Simulation summary

## Cu6NbO8 (I422)
r2SCAN results
magnetic moment: 0.0 Bohr magnetons per atom